Computed values

## FeAl (P4/mmm, No. 123)
r²SCAN results
mass per unit volume: 5.44 g/cc
E_hull (compound itself excluded from the hull): 45 meV atom⁻¹
atomisation energy per atom: 4.33 eV/atom
electronic density of states at the Fermi level N(E_F): 0.50 per eV per atom
lab value: FeAl (Pm-3m): density = 5.6 g/cm³

## P42/mnm IrO2(100) on F-43m GaN(110)
r2SCAN+rVV10 results
remark: this method failed a lab check: work of separation
interface separation energy: 4.62 J m-2